Simulation summary

[HSE06 on r2SCAN geometries] In-Zn-O in the amorphous phase (In:Zn at. ratio 1:2), Zn atom (bonded to 4 O; 2.98 Å from the defect) at an O vacancy (charge +2; the missing O was bonded to 1 In and 3 Zn; nearest metals Zn at 1.9 Å, Zn at 2.3 Å, In at 2.3 Å, Zn at 2.6 Å and Zn at 2.9 Å) (remark: such values missed their lab check; a learned potential made the glass): quadrupole coupling C_Q of ⁶⁷Zn = -18.6 MHz
[RPBE//r2SCAN+rVV10] pristine rutile GeO2(110), etch step Cl2(g) → Cl (on 1 Ge) + Cl (on 1 O) (Cl2 breaking its Cl-Cl bond), computational cell spanning 1.07 nm² in the surface plane (remark: not checked against measurements; sensitive to the slab's thickness): adsorption energy before reaction (negative if bound) = 0.15 eV, reaction energy (from the separated reactants to the product) = 0.37 eV
[HSE06 hybrid DFT] hexagonal La2O3 in P-3m1, Sb on La's site, net spin 0 μB at charge +2 and 1 μB at charge +1, in a metastable form at charge +2 (remark: one charge is never the lowest (negative U); the host also self-traps holes; such energies were too low in their lab check): vertical emission energy if radiative (hole capture at charge +1) = 0.56 eV, vertical photoionization energy (hole release from charge +2) = 3.67 eV
[RPBE//rev-vdW-DF2] hydrogen loss from adsorbed CH3CH(CH3)O (CH3CH(CH3)O* → CH3C(CH3)O* + H*) on the Si/Ti-terminated C54-TiSi2(131) slab with bulk axes a < b < c (remark: not checked against measurements): reaction energy (each species adsorbed separately) = 0.81 eV
[HSE06 hybrid DFT] 4H-SiC in P63mc, C on Si's site next to P on Si's site, 4H polytype, charge 0, spin 1/2, on the quasi-cubic site of Si and the quasi-cubic site of Si, about C1 symmetry, nucleus: C with 1 C at 1.56 Å and 3 Si at 1.89 to 1.95 Å, 1.56 Å from the atom with the most spin (remark: this charge is never the stable one): isotropic ¹³C hyperfine coupling a = -22.2 MHz, axial ¹³C hyperfine coupling b (A∥ = a + 2b) = 1.08 MHz, net spin on the atom (in its Voronoi cell) = 0.009 electrons, net s spin on the atom (in its PAW sphere) = -0.004 electrons, net p spin on the atom (in its PAW sphere) = -0.011 electrons
[HISS] N on Ge's site with added H near the interface of pseudomorphic Si0.5Ge0.5 on Si(001), 3.1 Å into the Si0.5Ge0.5 from interface 1 (remark: one site in one model; not checked against measurements): binding energy (positive if bound) relative to a free H atom (charge -1 before and after) = 2.56 eV, binding energy (positive if bound) relative to a free H atom (Fermi level at the CBM of Si0.5Ge0.5) = 2.56 eV
[RPBE//rev-vdW-DF2] reaction Ru(hfac)2(CO)2* → Ru(hfac)2(CO)* + CO* on Ru(0001) precovered with 0.6 hfac per nm², 1.59 nm² cell, hfac: hexafluoroacetylacetonate (remark: an adsorbed state may be short-lived; the reactant is unbound in this method, so this means little; the top lies below the separated reactants or products): activation barrier from the adsorbed reactant = -0.65 eV
[r2SCAN+rVV10//rev-vdW-DF2] decomposition of surface-bound HCHO to surface-bound CH2 and O on Mo(110) with 6.2 coadsorbed I atoms per nm², 1.12 nm² of surface per periodic cell (remark: the same calculation in rev-vdW-DF2 missed its lab check on clean surfaces' barriers; any barrier to entering the layer is left out): energy of the transition state relative to the gas-phase reactant = -1.24 eV